We ran HSE06+D3 on orthorhombic silicon disulfide (+3% [100] uniaxial strain, lateral dimensions fixed) and found that its lowest zone-centre optic mode frequency (negative when imaginary) is 54.81 cm⁻¹.